The (001) surface of NiCu3 in Pmmn (8.6 Å film) was studied in DFT-LDA, where its work function Φ equals 5.24 eV.
Within HISS, WPt5Cu4 (1 1 0) in No. 123 (7.8-Å-thick slab) is found to have a work function Φ of 5.07 eV.
Ag2F5 (1 1 0) in No. 15 (9.6-Å-thick slab) was studied in GGA-PBEsol, where its work function Φ equals 7.15 eV.
Within DFT-LDA, Ag2Cu3In (0 1 0) in No. 8 (6.1-Å-thick slab) is found to have a work function Φ of 4.55 eV.
Ag3Al (11-20) in No. 166 (7.2-Å-thick slab) was studied in DFT-LDA, where its work function Φ equals 4.64 eV.
The (001) surface of Zr4CuSe4S4 in F-43m (15.6 Å film) was studied in r²SCAN, where its work function Φ equals 4.58 eV.
The (11-20) surface of BaSrCu2Si2 in P-3m1 (6.1 Å film) was studied in HSE, where its work function Φ equals 2.83 eV.
Within HSE, Ru2RhAl3 (10-10) in No. 164 (7.3-Å-thick slab) is found to have a work function Φ of 4.46 eV.
V8W (1 0 0) in No. 139 (8.9-Å-thick slab) was studied in WC, where its work function Φ equals 3.18 eV.
Within r²SCAN, SrMg2Y (1 1 0) in No. 123 (13.9-Å-thick slab) is found to have a work function Φ of 3.27 eV.
A (110)-oriented film of Pd4AuCu (thickness ≈ 12 Å, Li substituted for the outermost Au) was studied in r²SCAN, where its work function Φ equals 4.59 eV.
Ag5Cu3 (11-20) in No. 160 (4.2-Å-thick slab) was studied in EV93, where its work function Φ equals 3.60 eV.
Mn3Fe4 (1 1 0) in No. 12 (3.8-Å-thick slab) was studied in HSE (remark: doubtful), where its work function Φ equals 4.41 eV.
Within r²SCAN, a (10-10)-oriented film of VAl5 (~13 Å thick ({11-20} of the parent hexagonal lattice)) (remark: doubtful) is found to have a work function Φ of 3.87 eV.
CaNi4Sn6 (0 0 1) in No. 121 (14.0-Å-thick slab) was studied in HSE, where its work function Φ equals 4.45 eV.
Within GGA-PBEsol, ScRu3Sn2 (10-10) in No. 164 (11.7-Å-thick slab) is found to have a work function Φ of 4.08 eV.